Task: estimate the r2SCAN result for orthorhombic Hf5SnSe12 in #22 (remark: doubtful: the cell and its end members may not have kept one structure).
Answer: excess enthalpy over a mechanical mixture of Fdd2 SnSe2 and Fdd2 HfSe2 35.12 meV atom⁻¹

Task: estimate the LDA result for monoclinic HfSn5Se12 in #5 (remark: doubtful: it includes the strain energy of another functional's geometry).
Answer: excess enthalpy over a mechanical mixture of Fdd2 SnSe2 and Fdd2 HfSe2 54.53 meV atom⁻¹